Simulation summary

crystal & symmetry & method & remark & result \\
\hline
In4S3 & Pnnm & r2SCAN+rVV10 & - & maximum phonon frequency 311 cm-1; mean phonon frequency 148 cm-1; Debye temperature from the mean phonon frequency 283 K; largest frequency gap in the phonon band structure 19 cm-1; zero-point vibrational energy (ZPVE) 27.5 meV/atom; specific heat capacity at constant volume c_V (T = 298 K) 0.297 J g⁻¹ K⁻¹ \\
RuBr3 & P63/mcm & r2SCAN+rVV10 & may be too low, without LO-TO splitting & maximum phonon frequency 257 cm-1 \\